Simulation summary

- RhAl (Pm-3m, cubic), vacancy-mediated migration of zirconium, occupying the Rh lattice site, associated with a missing Rh atom: RPBE on r2SCAN geometries (remark: the same calculation in r2SCAN missed its lab check; may not be converged with the cell's size; an upper bound) activation energy for diffusion with a frozen-in vacancy concentration 3.12 eV
- NbC (Fm-3m, cubic), vacancy-mediated migration of calcium, occupying the Nb lattice site, associated with a missing Nb atom: DFT (r2SCAN) (remark: this method missed its lab check) activation energy for diffusion with a frozen-in vacancy concentration 4.96 eV
- OsAl (Pm-3m, cubic), vacancy-mediated migration of silver, occupying the Al lattice site, associated with a missing Al atom: RPBE on r2SCAN geometries (remark: the same calculation in r2SCAN missed its lab check; an upper bound) activation energy for diffusion with a frozen-in vacancy concentration 2.31 eV
- Ta2N (P-31m), Pt migration by the vacancy mechanism, on Ta's site, paired with a vacancy of Ta: DFT (r2SCAN) (remark: this method missed its lab check) activation energy for diffusion with a frozen-in vacancy concentration 3.17 eV
- RhSi (Pnma), Ti migration by the vacancy mechanism, on Rh's site, paired with a vacancy of Rh, axes b < a < c: optB86b-vdW on r2SCAN geometries (remark: the same calculation in r2SCAN missed its lab check; an upper bound) activation energy for diffusion with a frozen-in vacancy concentration 2.66 eV
- TiSi (Pnma, orthorhombic), vacancy-mediated migration of rhodium, on the Ti site, paired with a V_Ti, axes b < c < a: PBEsol on r2SCAN geometries (remark: the same calculation in r2SCAN missed its lab check) activation energy for diffusion with a frozen-in vacancy concentration 2.82 eV
- V₂AlC (P6₃/mmc, hexagonal), vacancy-mediated migration of osmium, occupying the Al lattice site, associated with a missing Al atom: RPBE on r2SCAN geometries (remark: the same calculation in r2SCAN missed its lab check) activation energy for diffusion with a frozen-in vacancy concentration 1.27 eV
- TaN (P-62m, hexagonal), vacancy-mediated migration of vanadium, occupying the Ta lattice site, associated with a missing Ta atom: RPBE on r2SCAN geometries (remark: the same calculation in r2SCAN missed its lab check; may not be converged with the cell's size) activation energy for diffusion with a frozen-in vacancy concentration 3.78 eV